Calculated properties

monoclinic In2MgF4 (space group C2/c)
functional: r2SCAN meta-GGA
mean Bader charge (Mg): 1.79 e
mean Bader charge (In): 0.86 e
mean Bader charge (F): -0.88 e

monoclinic Pd2Ni2Ti3As4 (space group Pm)
functional: r2SCAN meta-GGA
mean Bader charge (Ti): 1.47 e
mean Bader charge (Ni): -0.18 e
mean Bader charge (Pd): -0.45 e
mean Bader charge (As): -0.79 e

orthorhombic GaRbCs2Sb2 (space group Ibam)
functional: r²SCAN+rVV10
mean Bader charge (Cs): 0.69 e
mean Bader charge (Rb): 0.69 e
mean Bader charge (Ga): 0.27 e
mean Bader charge (Sb): -1.18 e

tetragonal AuAgLi2I4 (space group I-42m)
functional: r²SCAN+rVV10
mean Bader charge (Li): 0.89 e
mean Bader charge (Ag): 0.33 e
mean Bader charge (Au): 0.03 e
mean Bader charge (I): -0.54 e